Simulation summary

Within DFT-r2SCAN, La$_{6}$Sn$_{3}$O$_{2}$ (space group #139) is found to have a volumetric mass density of 6.30 g/cm³, a formation energy ΔE$_{cp}$ relative to the most competing phases of 28 meV/atom, a cohesive energy (E$_{coh}$) of 5.25 eV atom⁻¹ and a DOS(E$_{F}$) of 0.49 per eV per atom.